DFT results

We ran HSE06 on the Nb–La complex (Nb_Zr–La_Zr) in monoclinic zirconium oxide in P2_1/c (in its lowest form at each charge) (remark: the pair may not be bound; the supercell may bias an open shell's anisotropy; it may have changed its form; not checked against measurements) and found that its change in formation energy at -2% biaxial strain in the (001) plane (charge -2, Fermi level at the valence band top) is 613 meV.
When the Sc–F complex (Sc_Hf–F_O) in HfZrO4 (hafnium zirconate) in Pc (an ordered alloy, in its lowest form at each charge) is calculated with HSE06 (remark: the supercell may bias an open shell's anisotropy; a charge isn't stable at this strain; not checked against measurements), the change in formation energy at -2% biaxial strain in the (001) plane (charge -1, Fermi level at the valence band top) is 43 meV.